{"compound": "AgNbZr", "space_group": "P4/nmm", "method": "r2SCAN", "field gradient Vzz (Zr) [×10²¹ V/m²]": 2.01, "field gradient's asymmetry (Zr)": 0.00, "quadrupole coupling size (Zr) [MHz]": 8.56, "highest NQR line (Zr) [MHz]": 2.57, "field gradient Vzz (Nb) [×10²¹ V/m²]": 5.52, "field gradient's asymmetry (Nb)": 0.00}
{"compound": "PuPdHg2O6", "space_group": "C2/m", "method": "r2SCAN", "hole mass (along b) [m_e]": 1.6, "hole mass (at 6° from c) [m_e]": 3.1, "hole mass (at 6° from the normal to the bc plane) [m_e]": 18}
{"compound": "LaYO3", "space_group": "C2", "method": "r2SCAN", "electron mass (at 6° from the normal to the ab plane) [m_e]": 0.72, "electron mass (across that direction) [m_e]": 0.67}
{"compound": "MnLaO4", "space_group": "P2_1/c", "method": "r2SCAN+U", "calculated least direct gap [eV]": 1.57}
{"compound": "Y4Bi2AsS", "space_group": "P2/m", "method": "r2SCAN+rVV10", "band centre from the Fermi level (filled shells, As 4s) [eV]": -11.29, "electrons per atom (filled shells, As 4p)": 4.0, "band centre from the Fermi level (filled shells, As 4p) [eV]": -3.28, "electrons per atom (filled shells, S 3p)": 4.7, "band centre from the Fermi level (filled shells, S 3p) [eV]": -5.13}
{"compound": "Mg2SeS", "space_group": "P3m1", "method": "r2SCAN", "elastic constant (C11) [GPa]": 82.0, "elastic constant (C12) [GPa]": 44.6, "elastic constant (C13) [GPa]": 38.0, "elastic constant (C33) [GPa]": 82.0, "elastic constant (C44) [GPa]": 17.6, "elastic constant (C14) [GPa]": -0.8}
{"compound": "Y12Ga9Ge11", "space_group": "Amm2", "method": "r2SCAN", "resistivity times mean free path along worst axis [×10⁻¹⁶ Ω m²]": 29.0}
{"compound": "HfYCa2P4", "space_group": "P2/m", "method": "r2SCAN", "absorption of a small sphere in water (400 to 700 nm) [μm²/μm³]": 20, "absorption of a small sphere in water (700 to 1350 nm) [μm²/μm³]": 8.7}
{"compound": "PdRh3Sb2", "space_group": "Pmc2_1", "method": "r2SCAN", "absorption of a small sphere in water (400 to 700 nm) [μm²/μm³]": 15, "absorption of a small sphere in water (700 to 1350 nm) [μm²/μm³]": 4.6}
{"compound": "W2VSi6", "space_group": "C222", "method": "r2SCAN", "nearest neighbours (Si–Si) [Å]": 2.48, "nearest neighbours (V–Si) [Å]": 2.50, "nearest neighbours (W–Si) [Å]": 2.54}
{"compound": "Cs3Cd2F7", "space_group": "I4/mmm", "method": "r2SCAN", "volume [Å³ per atom]": 19.8}
{"compound": "C14H16AlNS2", "space_group": "P-1", "method": "r2SCAN+rVV10", "mean Bader basin volume (N) [Å³]": 14.4, "mean Bader basin volume (H) [Å³]": 6.8, "mean Bader basin volume (Al) [Å³]": 4.8, "mean Bader basin volume (C) [Å³]": 11.7, "mean Bader basin volume (S) [Å³]": 26.1}